1. P on In's site in free-standing monolayer InSe: dielectric-dependent range-separated hybrid r2SCAN (remark: a charge is only barely stable) favored charge state with the Fermi energy at the gap centre 0.00 e, maximum stable charge state 2 e, lowest stable charge state -2 e
2. an adatom of S on free-standing monolayer phosphorene: HSE favored charge state with the Fermi energy at the gap centre 0.00 e, q of the only stable charge state 0.00 e
3. O substituting for Se in free-standing monolayer 1T-ZrSe2: HSE favored charge state with the Fermi energy at the gap centre 0.00 e, q of the only stable charge state 0.00 e
4. a vacancy of W in free-standing monolayer WSe2 (2H) under 2% biaxial tension: dielectric-dependent range-separated hybrid r2SCAN favored charge state with the Fermi energy at the gap centre 0.00 e, maximum stable charge state 1 e, lowest stable charge state -2 e
5. Cu on Zr's site in free-standing monolayer 1T-ZrS2: rev-vdW-DF2 (remark: a further charge may be stable) favored charge state with the Fermi energy at the gap centre -1 e
6. OH on Te's site in free-standing monolayer 2H-MoTe2: rev-vdW-DF2 favored charge state with the Fermi energy at the gap centre 1 e
7. an adatom of H on free-standing monolayer GaTe: HSE favored charge state with the Fermi energy at the gap centre 1 e, maximum stable charge state 1 e, lowest stable charge state -1 e
8. W substituting for Hf in free-standing monolayer 1T-HfS2: HSE favored charge state with the Fermi energy at the gap centre 0.00 e, maximum stable charge state 2 e, lowest stable charge state -1 e
9. substitutional Sb on the Se site in freestanding 2H-MoSe2 monolayer: HSE favored charge state with the Fermi energy at the gap centre -1 e, maximum stable charge state 0.00 e, lowest stable charge state -1 e
10. an adatom of Au on free-standing monolayer h-BN: dielectric-dependent range-separated hybrid r2SCAN favored charge state with the Fermi energy at the gap centre 0.00 e, maximum stable charge state 1 e, lowest stable charge state -1 e
11. vanadium on W's site beside C on S's site in free-standing monolayer 2H-WS2: dielectric-dependent range-separated hybrid r2SCAN (remark: a charge is only barely stable) favored charge state with the Fermi energy at the gap centre -1 e, maximum stable charge state 1 e, lowest stable charge state -2 e
12. C on S's site in free-standing monolayer 2H-MoS2: r2SCAN+rVV10 favored charge state with the Fermi energy at the gap centre 0.00 e